{"formula": "monoclinic Rb6Tl3As2P", "sg": "C2, no. 5", "xc": "GGA-PBEsol", "K0 [GPa]": 16}
{"formula": "hexagonal Cu11Al", "sg": "P-62m, no. 189", "xc": "GGA-PBEsol", "K0 [GPa]": 162}
{"formula": "monoclinic CsRbAg6Te4", "sg": "C2/m, no. 12", "xc": "HISS", "K0 [GPa]": 9}
{"formula": "ZrMnPt2", "sg": "I4/mmm", "xc": "PET-OMat-S (machine-learned potential)", "K0 [GPa]": 128}
{"formula": "W6Ag", "sg": "R-3", "xc": "PET-OMAD-S (machine-learned potential)", "K0 [GPa]": 276}
{"formula": "Be2SnSiAs4", "sg": "I-4", "xc": "PET-OMat-S (machine-learned potential)", "K0 [GPa]": 67}
{"formula": "davemaoite (CaSiO3)", "sg": "Pm-3m, no. 221", "xc": "MACE-MPA-0 (machine-learned potential)", "K0 [GPa]": 225, "experiment": "bulk modulus 232 GPa (perovskite, X-ray diffraction compression)"}
{"formula": "Cr2Cu2SbS6", "sg": "C2/m", "xc": "GGA-PBEsol", "K0 [GPa]": 60}